4H-carborundum, point defect $\mathrm{Mg_{C}}$, 4H polytype, Mg displaced from the quasi-cubic C site into a vacancy-interstitial-like configuration, q = +4 by HSE06 (partly with r²SCAN force constants) + T-matrix (remark: not checked against measurements; the defect's scattering is probably a little low; a weak resonance can come from the cell's size; from a small supercell, whose images affect the defect strongly; rough, as an atom is too loosely held to be harmonic) => phonon frequency at the scattering resonance 1.0 THz
Ni(acac)2/Ni(111), acac: acetylacetonate by r²SCAN+rVV10//rev-vdW-DF2 (remark: the same calculation in rev-vdW-DF2 missed its lab check; its magnetic state may differ from rev-vdW-DF2's) => adsorption energy, with more negative values meaning stronger binding -2.93 eV, formation energy (reference phases: Ni(s), CH$_4$(g), H$_2$O(g), H$_2$(g)) 9.48 eV
gas-phase reaction Zr(MeCp)Et3 → Zr(MeCp)HEt2 + C2H4 by PBE0-D3(BJ) (remark: not checked against measurements) => ΔrH(298 K) 111.5 kJ/mol, ΔS(298 K, 1 bar) for the reaction 141 J/(mol K)
AuTl$_2$ (I4/mcm, No. 140), r2SCAN lattice parameters and atomic positions by r²SCAN + Boltzmann transport with a constant mean free path (remark: not checked against measurements) => three-axis average of the transverse orbital MR at a field-mean free path product of 100 T nm 3.2 %, three-axis average of the transverse orbital MR at a field-mean free path product of 1000 T nm 79 %, longitudinal orbital magnetoresistance Δρ/ρ at Bℓ = 100 T nm, averaged over three axes 1.5 %, longitudinal orbital magnetoresistance Δρ/ρ at Bℓ = 1000 T nm, averaged over three axes 21 %
α-cristobalite SiO2(101) with 4.9 Si-H per nm², etch step (*O)3SiH + H2O(g) → (*O)3Si(OH) + H2(g) (H2O replacing H), supercell cross-section 1.63 nm² by HSE06-D3(BJ)//r²SCAN+rVV10 (remark: r2SCAN+rVV10 missed its lab check on barriers) => intrinsic activation barrier (referenced to the adsorbed reactants) 1.64 eV, transition-state energy relative to the separated reactants 1.44 eV, E(TS) − E(adsorbed products) 2.45 eV, maximum energy increase from any state to any later state along the reaction path, counting desorption 1.64 eV
pristine Ru(0001), AlCl3 adsorbed on a full inhibitor layer of aniline (bound by aniline → C6H6N* + ½ H2; 1.9 per nm²), less one molecule per cell,, simulation cell cross-section 1.57 nm² by rev-vdW-DF2//r²SCAN+rVV10 (remark: not checked against measurements) => adsorption energy of the intact molecule, negative when bound -2.47 eV
tungsten (110) substrate carrying an adsorbed layer of atomic iodine, cell cross-section 1.14 nm^2 by optB88-vdW//rev-vdW-DF2 => mean reaction energy per adsorbate for forming the adlayer from I2(g), at 0.9 nm⁻² -2.46 eV, mean reaction energy per adsorbate for forming the adlayer from I2(g), at 1.8 nm⁻² -2.47 eV, mean reaction energy per adsorbate for forming the adlayer from I2(g), at 2.6 nm⁻² -2.47 eV, mean reaction energy per adsorbate for forming the adlayer from I2(g), at 3.5 nm⁻² -2.49 eV, mean reaction energy per adsorbate for forming the adlayer from I2(g), at 4.4 nm⁻² -2.42 eV, mean reaction energy per adsorbate for forming the adlayer from I2(g), at 5.3 nm⁻² -2.36 eV
two-atom system of uncharged Ar and Hf in free space, lowest electronic state found, unrestricted calculation by scalar-relativistic Hartree-Fock (remark: unlike r2SCAN's) => number of unpaired electrons (n$_α$ − n$_β$) at r = 1 Å 6, number of unpaired electrons (n$_α$ − n$_β$) at r = 1.1 Å 6, number of unpaired electrons (n$_α$ − n$_β$) at r = 1.2 Å 2, number of unpaired electrons (n$_α$ − n$_β$) at r = 1.3 Å 2, number of unpaired electrons (n$_α$ − n$_β$) at r = 1.4 Å 2, number of unpaired electrons (n$_α$ − n$_β$) at r = 1.5 Å 2
Sr-doped polar orthorhombic ZrO$_2$ (Pca2₁) with Sr on 6.25% of cation sites and charge-compensating vacancies on 3.12% of O sites, (001) film, -2% biaxial strain, Zr$_{30}$Sr$_2$O$_{62}$ SQS cell, single domain, axis 1 = long axis, axis 3 ∥ P (fluorite reference) by r2SCAN (remark: not checked against measurements; functionals disagree widely) => effective thin-film piezoelectric coefficient d$_{33}$,f (substrate-clamped, along the surface normal) -2.32 pm/V
gas-phase dissociative ionization e⁻ + InCl(NEtMe) → InCl + NEtMe⁺ (rearranged) + 2 e⁻ by CCSD(T)//ωB97X-D3(BJ) (remark: not checked against measurements) => thermochemical onset at 0 K 5.72 eV
Si(100)-(2×1) with the dangling bond of every dimer atom saturated by one F, O atom (bonded to 2 Si of the surface) of reacted N2O (split into N2 (with no bond to the surface) and O (on Si)), coverage 0.85 × 10¹⁴ cm⁻² by HSE06 ΔSCF on r²SCAN+rVV10 geometries (remark: other products may be lower) => E$_B$(O 1s) (adsorbate-free surface E$_{vac}$ = 0, calibrated to one experimental line) 537.86 eV
gaseous La(SiH3)3, name: tris(silyl)lanthanum by ωB97M-V//ωB97X-D3(BJ) => Si 3p character of the vertically ionized orbital 57 %, La 5d character of the vertically ionized orbital 23 %, H 1s character of the vertically ionized orbital 9 %, Si 3s character of the vertically ionized orbital 6 %, root-mean-square radius of the orbital emptied on vertical ionisation 2.5 Å
MoSi$_2$ (moly disilicide) (I4/mmm, No. 139), unsupported 0.68-nm-thick nanosheet with (110) faces, made, 3 atomic layers thick, top surface covered by an ordered oxygen overlayer at 5.6 atoms nm⁻² by PBEsol on rescaled r²SCAN geometries (remark: this method missed its lab check on elements' work functions) => mean work function φ (upper and lower surfaces) 4.50 eV
alpha-zirconium (P6$_3$/mmc, No. 194), r2SCAN lattice parameters and atomic positions by PBEsol => ρλ along the a axis at constant λ 15.5 ×10⁻¹⁶ Ω m², ρλ along the c axis at constant λ 10.7 ×10⁻¹⁶ Ω m², resistivity scaling figure of merit ρλ (constant-λ approximation, from orientation-averaged σ) 13.5 ×10⁻¹⁶ Ω m²
the reaction Rh(EtCp)(CO)* → Rh(CO)* + (EtCp)* on Rh(111) by rev-vdW-DF2 (remark: this method missed its lab check; DFT didn't follow the whole path) => activation barrier relative to the adsorbed reactant 0.64 eV
lone Rh ad-atom directly on InP(110), with no layer in between by HSE06+D3(BJ)//r²SCAN+rVV10 (remark: the same calculation in r2SCAN+rVV10 missed its lab check on metal adatoms; it lies within the top layers, so is no ordinary adatom) => E$_{ads}$ (vs. isolated atom, negative = bound) -3.834 eV
a free-standing (101) film of 8 cation layers cut from polar orthorhombic (Pca21) Hf0.5Zr0.5O2, polar axis c, Hf and Zr in alternate planes, with 1 × (O replaced by N on the positive face and O replaced by F on the negative face) per 37 Å² cell by r²SCAN+rVV10 (remark: not checked against measurements) => eff. coordination no., cation layer 7 from the positive-polarization side 6.6, eff. coordination no., cation layer 8 from the positive-polarization side 5.2
O-deficient La-doped monoclinic ZrO$_2$ (P21/c), 6.25% of cations replaced by La, 1.56% of O sites vacant to balance the dopant and 1.56% more vacant and uncompensated, unstressed, disorder represented by a single Zr$_{30}$La$_2$O$_{62}$ quasirandom cell by r²SCAN+rVV10 (remark: not checked against measurements) => shortest cell edge in the pseudocubic setting 5.139 Å, median of the three pseudocubic lattice parameters 5.260 Å, long-axis lattice parameter of the pseudocubic cell 5.303 Å
a free-standing (001) film of 6 cation layers cut from monoclinic (P21/c) ZrO2, with 4 H2O taken up on each face per 27 Å² cell by HSE06 on r²SCAN+rVV10 geometries (remark: not checked against measurements) => energy measured from the monoclinic (P21/c) bulk and a reservoir of free H$_2$O at 0 K -190.7 meV per cation
the gas-phase reaction HfCpCl3 + cyclo[OSiH2OSiH2] → Hf(OSiH2OSiH2Cl)CpCl2, second reactant: a molecular model of a siloxane ring of two Si; surface modeled: silica by r²SCAN-D4//ωB97X-D3(BJ) (remark: not checked against measurements) => enthalpic barrier at 298 K from infinitely separated reactants along the singlet reaction path -36.6 kJ/mol
a-GaZnO (Ga:Zn = 5:1), Ga atom (bonded to 5 O; 3.97 Å from the defect) at an O vacancy (charge 0; the missing O was bonded to 2 Ga and 2 Zn; nearest metals Ga at 1.5 Å, Ga at 1.7 Å, Zn at 2.5 Å, Zn at 2.6 Å and Ga at 3.3 Å) by LAK on r²SCAN geometries (remark: such values missed their lab check; a learned potential made the glass) => C_Q(⁷¹Ga) 10.4 MHz
gas-phase reaction Zn(NEtMe)2 + NH3 → Zn(NH2)(NEtMe) + HNEtMe by CCSD(T)//PBE0-D3(BJ) (remark: not checked against measurements) => ΔrH(298 K) 3.6 kJ/mol
interstitial H in amorphous In-Ga-Zn oxide (In:Ga:Zn = 1:4:1), 174-atom sample no. 4, Fermi level at the conduction band minimum, against ½H2 by HSE06 (remark: a learned potential made the glass; not checked against measurements) => formation energy of the most favorable site in the +1 charge state -0.94 eV, ΔE$_f$(q = -1) at the lowest-energy site, with q = -1 limited to the hydride 0.71 eV, formation energy at the energetically preferred site for a hydroxyl beside a pair of trapped electrons, net charge -1 -0.27 eV
an O vacancy with added F near the interface of amorphous SiO2 on amorphous InGaZnO4, 1.3 Å into the amorphous InGaZnO4 from interface 1 by r2SCAN (remark: one site in one model; a lower structure may be missing; not checked against measurements) => E$_b$(F) at E$_F$ = E$_V$ of a-InGaZnO$_4$ (vs. free F atom, E$_b$ > 0 means bound) 3.58 eV, fluorine binding energy (positive when bound, relative to the free atom) for a midgap Fermi level in amorphous InGaZnO$_4$ 4.33 eV, binding energy E$_b$ referenced to an isolated F atom, positive for a bound state, for the Fermi level at the conduction band minimum of amorphous InGaZnO$_4$ 5.09 eV
gas-phase reaction SeH(CF3) → SeH + CF3 by a collision-limit estimate on PBE0-D3(BJ) (remark: not checked against measurements) => maximum possible log10 k∞ at 200 °C, k∞ in s⁻¹ -11.0, maximum possible log10 k∞ at 300 °C, k∞ in s⁻¹ -6.1, maximum possible log10 k∞ at 400 °C, k∞ in s⁻¹ -2.6
hydroxylated wurtzite ZnO(0001) bearing 5.6 μ-OH per nm², after F replaced 0.9 OH per nm², 1.08 nm^2 surface supercell by r²SCAN+rVV10 (remark: the polar slab has an unscreened field) => ⟨q$_{Bader}$⟩ before modification, surface Zn sites taking up 1 added F 1.30 e, mean Bader charge of surface Zn bonded to 1 added F, after modification 1.35 e, average backbond length to O before the modification for surface Zn bound to 1 of the added F (intact backbonds only) 2.012 Å, average length of the unbroken Zn–O back bonds after surface modification, for surface Zn atoms with 1 added F attached 2.045 Å
NiSi (nickel monosilicide) (Pnma, No. 62), (102)-oriented surface, outer planes as cut: Si/Si/Ni/Si at depths of 0.0/0.1/0.3/0.4 Å, axes: 5.2 × 3.4 × 5.6 Å by rev-vdW-DF2 (remark: not checked against measurements) => work function φ 4.86 eV [expt.: NiSi (Pnma): work function = 4.82 eV]
amorphous mixed oxide of indium, gallium and zinc in the atomic proportions 2:2:1, O atom (bonded to 3 In and 1 Zn; 2.90 Å from the defect) at interstitial H (charge +1; as a hydroxyl; nearest metals Zn at 2.4 Å, In at 2.4 Å, Zn at 2.6 Å, Ga at 2.7 Å and Zn at 2.9 Å) by HSE06 on r²SCAN geometries (remark: such values missed their lab check; a learned potential made the glass) => ¹⁷O C_Q -3.10 MHz
electron-induced heterolytic dissociation CoCl$_2$(AsH$_3$) → CoCl$_2$⁻ + AsH$_3$⁺ in the gas phase by PBE0-D3(BJ)//ωB97X-D3(BJ) (remark: not checked against measurements) => thermochemical onset at 0 K 7.87 eV
YCBr (C2/m, No. 12), r²SCAN meta-GGA geometry, axes labelled c, a, b from longest to shortest by HSE06 (remark: without dispersion, so weakly bound layers or chains may lie too far apart) => resistivity scaling figure of merit ρλ (constant-λ approximation, from orientation-averaged σ) 27.6 ×10⁻¹⁶ Ω m²
(-111) surface of monoclinic HfO$_2$, bare at first, then loaded with 5.3 HBr per nm², 1.31 nm^2 surface supercell by r²SCAN+rVV10 (remark: a rebuilt layer, which a real surface needn't reach; from a provisional projection) => Br-Hf ICOHP (avg.), added Br attached to 1 Hf -3.78 eV, ICOBI bond index of the Br–Hf bonds, averaged over added Br with Hf coordination number 1 0.66
monoclinic HfO2(010) between TiN(001) electrodes with 3.7 more O per nm², O atom (bonded to 2 Ti at 1.80 to 2.65 Å and 1 Hf at 1.96 Å; bonded to the added Ti; 1.8 Å into the monoclinic HfO2(010) from the electrode's outer plane) at Ti on Hf's site (3.2 Å into the monoclinic HfO2(010) from the electrode's outer plane) in a stack by LAK ΔSCF on r²SCAN geometries (remark: atoms' shifts narrowly missed their lab check; one small model of the interface; the oxide's binding energies are probably too high) => O 1s binding energy relative to the Fermi level, calibrated to one measured line 529.84 eV